Simulation summary

We ran r2SCAN+D3(BJ)-ATM on PdInSn (F-43m, No. 216) and found that its density of states N(E) averaged over approximately EF ± 0.2 eV is 0.323 states/eV per atom and its Fermi-surface average of vF is 10.94 10⁵ m/s.

When DyRuSi3 (I4mm) is calculated with r2SCAN meta-GGA (remark: doubtful), the density of states N(E) averaged over approximately EF ± 0.2 eV is 0.955 states/eV per atom.

We ran MS2 on Ta₃W₂Ru (P3m1, No. 156) and found that its density of states N(E) averaged over approximately EF ± 0.2 eV is 0.493 states/eV per atom.

When Y₂Ag₂Te (P-6m2, No. 187) is calculated with r2SCAN meta-GGA, the density of states N(E) averaged over approximately EF ± 0.2 eV is 0.917 states/eV per atom, the Hill-averaged shear modulus GH is 8.08 GPa, the VRH-averaged elastic modulus E is 23.27 GPa, the elastic constant C11 is 91.88 GPa, the elastic constant C12 is 67.90 GPa and the elastic constant C13 is 51.42 GPa.

We ran HSE06 hybrid DFT on CaAu₂Al (R-3m, No. 166) and found that its density of states N(E) averaged over approximately EF ± 0.2 eV is 0.370 states/eV per atom and its Fermi-surface average of vF is 9.445 10⁵ m/s.

We ran DFT (PBEsol) on GaSnSb (P-3m1, No. 164) (uniaxially strained by +1.5% along [1-100]) and found that its density of states N(E) averaged over approximately EF ± 0.2 eV is 0.050 states/eV per atom, its energy difference ΔE with respect to the unstrained lattice is 1.268 meV/atom and its axial stress under uniaxial loading (tensile positive) is 0.887 GPa.

When ScInSb₂Te₆ (R3m, No. 160) (in the ScBiSb₂Te₆ lattice) is calculated with rVV10, the density of states N(E) averaged over approximately EF ± 0.2 eV is 0.251 states/eV per atom.

When Mg₂CdAu₃Zn₂ (Immm, No. 71) is calculated with vdW-DF3-opt1, the density of states N(E) averaged over approximately EF ± 0.2 eV is 0.274 states/eV per atom.

When Ti₂Rh₄Ni₂B (I4/mmm, No. 139) is calculated with PBEsol+SOC, the density of states N(E) averaged over approximately EF ± 0.2 eV is 0.656 states/eV per atom.

When ScAgGa (P-6m2, No. 187) (uniaxially strained by -0.75% along [1-100]) is calculated with mBEEF, the density of states N(E) averaged over approximately EF ± 0.2 eV is 0.654 states/eV per atom, the Fermi-surface average of vF is 4.588 10⁵ m/s, the energy difference ΔE with respect to the unstrained lattice is 0.391 meV/atom and the axial stress under uniaxial loading (tensile positive) is 0.423 GPa.

When BaMgAg₂Al (I-4m2, No. 119) is calculated with HISS, the density of states N(E) averaged over approximately EF ± 0.2 eV is 0.434 states/eV per atom.

We ran BLYP on BaZrPt (P4/nmm, No. 129) and found that its density of states N(E) averaged over approximately EF ± 0.2 eV is 1.050 states/eV per atom.

We ran HSE06 hybrid DFT on Hf2ZrAlC4 (Pmmm) and found that its density of states N(E) averaged over approximately EF ± 0.2 eV is 0.294 states/eV per atom.

We ran DFT-LDA on TiCr₂ (Fd-3m, No. 227) (uniaxially strained by +1% along [111]) and found that its density of states N(E) averaged over approximately EF ± 0.2 eV is 0.549 states/eV per atom, its energy difference ΔE with respect to the unstrained lattice is 0.612 meV/atom and its axial stress under uniaxial loading (tensile positive) is 2.124 GPa.

We ran DFT (PBEsol) on NaNSe₃ (R-3c, No. 167) and found that its density of states N(E) averaged over approximately EF ± 0.2 eV is 0.712 states/eV per atom.

We ran r2SCAN meta-GGA on TiNbGe (I4/mmm, No. 139) and found that its density of states N(E) averaged over approximately EF ± 0.2 eV is 0.544 states/eV per atom, its direction-averaged ωp is 4.291 eV, its intraband plasma frequency ωp (E ∥ ab) is 4.575 eV, its intraband plasma frequency ωp (E ∥ c) is 3.658 eV, its ⟨ρλ⟩ (orientational average) is 13.22 10⁻¹⁶ Ω m² and its resistivity–mean free path product in the basal plane is 12.25 10⁻¹⁶ Ω m².